Computed values

At the r2SCAN+rVV10 level, perovskite BaTiO3 with 4 Ca for Ba and 4 Hf for Ti in 8 formula units (one quasi-random cell, stress-free, space group P1) (remark: not checked against measurements) shows an avg. bond distance for Hf of 2.069 angstrom, a smallest nearest-neighbor distance around Hf of 2.003 angstrom, an effective coordination number of Hf of 5.9, a maximum hafnium offset with respect to its site in the ideal structure of 0.13 angstrom and a maximum oxygen offset with respect to its site in the ideal structure of 0.54 angstrom.